{"compound": "zinc-blende boron nitride", "system": "interstitial hydrogen paired with interstitial hydrogen (Hᵢ–Hᵢ), charge +1, spin 1/2, about C3v symmetry, nucleus: N with 4 B at 1.51 to 1.58 Å, 2.01 Å from the atom with the most spin, mean of 3 alike", "method": "r2SCAN on HSE06 geometries", "remark": "this charge is never the stable one; in a test radical the isotropic part was over 25% off the all-electron value", "¹⁴N Fermi contact hyperfine constant [MHz]": 7.28, "axial part b of the ¹⁴N hyperfine interaction (A∥ = a_iso + 2b) [MHz]": 2.73}
{"compound": "wurtzite AlN", "space_group": "P63mc", "system": "Li on Al's site next to Sc on Al's site, charge 0, spin 1, about Cs symmetry, nucleus: N with 4 Al at 1.88 to 1.90 Å, 2.92 Å from the atom with the most spin, mean of 2 alike", "method": "r2SCAN on HSE06 geometries", "remark": "in a test radical the isotropic part was over 25% off the all-electron value", "¹⁴N Fermi contact hyperfine constant [MHz]": 1.73, "axial part b of the ¹⁴N hyperfine interaction (A∥ = a_iso + 2b) [MHz]": 1.27}
{"compound": "beta-Si3N4", "space_group": "P63/m", "system": "C on Si's site next to Ti on Si's site, charge -3, spin 1/2, about C1 symmetry, nucleus: N with 2 Si at 1.67 Å and 1 Ti at 2.04 Å, 2.04 Å from the atom with the most spin", "method": "r2SCAN on HSE06 geometries", "remark": "in a test radical the isotropic part was over 25% off the all-electron value", "¹⁴N Fermi contact hyperfine constant [MHz]": -2.89, "axial part b of the ¹⁴N hyperfine interaction (A∥ = a_iso + 2b) [MHz]": -0.55}
{"compound": "alpha-gallium nitride", "system": "interstitial iridium (Irᵢ), charge +2, spin 1/2, about Cs symmetry, nucleus: N with 4 Ga at 1.89 to 1.95 Å, 4.05 Å from the atom with the most spin", "method": "r2SCAN on HSE06 geometries", "remark": "this charge is never the stable one; in a test radical the isotropic part was over 25% off the all-electron value", "¹⁴N Fermi contact hyperfine constant [MHz]": 9.03, "axial part b of the ¹⁴N hyperfine interaction (A∥ = a_iso + 2b) [MHz]": 2.54}
{"compound": "disilicon dinitride oxide", "space_group": "No. 36", "system": "aluminum on the silicon site paired with aluminum on the silicon site (Al_{Si}–Al_{Si}), charge 0, spin 1, about C1 symmetry, nucleus: N with 1 Si at 1.73 Å and 2 Al at 1.86 to 1.87 Å, with the most spin", "method": "PBEsol on HSE06 geometries", "¹⁴N Fermi contact hyperfine constant [MHz]": 7.04, "axial part b of the ¹⁴N hyperfine interaction (A∥ = a_iso + 2b) [MHz]": 14.4, "CQ(¹⁴N) [MHz]": 3.93, "N↑ − N↓ in the atom's Voronoi cell [electrons]": 0.646}